Computed values

formula, symmetry, system, functional, remark, base-10 logarithm of the number of vacancies per host atom needed to bind half of the iodine atoms at 100 °C, base-10 logarithm of the number of vacancies per host atom needed to bind half of the iodine atoms at 400 °C, base-10 logarithm of the number of vacancies per host atom needed to bind half of the iodine atoms at 800 °C
CoSi, "P2_13, No. 198", V_Si–I complex, r²SCAN+rVV10 on rescaled r²SCAN geometries, "not checked against measurements; the small cell strains the interstitial, raising its energy", -119.1, -65.9, -41.2